{"compound": "Na4CuAgCl6", "space_group": "Cmmm", "method": "r2SCAN", "remark": "doubtful: the cell and its end members may not have kept one structure", "formation energy referenced to the I4/mmm phases of Na2AgCl3 and Na2CuCl3 [meV/atom]": 0.873}